Simulation summary

NaMnCuAsTe in P3m1, trigonal / r2SCAN meta-GGA / volume 22.6 Å³/atom
Li2Nb3O3 in R-3m, rhombohedral / r2SCAN meta-GGA / volume 12.2 Å³/atom
CuF in Cmcm, orthorhombic / r2SCAN meta-GGA / volume 12.2 Å³/atom
Ga2B in I4/mmm, tetragonal / r2SCAN meta-GGA / volume 15.4 Å³/atom